CsPbF3 (R3c) by r2SCAN → ρ 5.98 g/cm^3, signed distance to the hull of all other phases (positive above) -15 meV/atom, atomization energy per atom 3.93 eV per atom; vs experimental value: CsPbF3 (Pm-3m): density = 6 g/cm³
Hf2Ta4B13 (Cmmm), without spin polarization by r2SCAN → ρ 11.44 g/cm^3, atomization energy per atom 7.30 eV per atom, density of states at the Fermi level 0.21 per eV per atom
Na2TlInF6 (Pc) by r2SCAN → cell volume per atom 14.9 Å³ per atom
VW3 (Fm-3m), (110) face by r2SCAN → γ_surf 3.44 J/m^2
Rb2NiPdF6 (P63/mmc) by r2SCAN linear response, Monte Carlo → AFM transition temperature T_N from linear-response J_ij 429 K
YNi2Ge (P63/mmc) by r2SCAN → ΔE_f -0.60 eV per atom
Ta2VSiC (Cmcm) by PBE → magnetic moment 0.00 μB per atom
U3BC3 (P4/nmm) by PBE → ΔE_f -0.26 eV per atom
La2CoSn4 (Amm2) by PBEsol+DMFT at 600 K with a fixed double counting → share of the density of states projected onto magnetic ions at the poorer gap edge in dynamical mean-field theory (0 if there is no gap or a wide band sets it) 0.0 %
Li2Cr3Ni9P7 (P-6), double counting: fixed, kelvin: 600 by PBEsol+DMFT at 600 K with a fixed double counting → share of the density of states projected onto magnetic ions at the poorer gap edge in dynamical mean-field theory (0 if there is no gap or a wide band sets it) 0.0 %
Rb2Fe4O7 (P-31m) by r2SCAN → site magnetic moment (max.) 3.86 μ_B, magnetic polarization J 0.00 T, min(E_non-FM) − E_FM -377 meV per magnetic atom
Ba4CaTl2Sb (I4/mcm) by r2SCAN+rVV10 → magnetic moment 0.12 μB per atom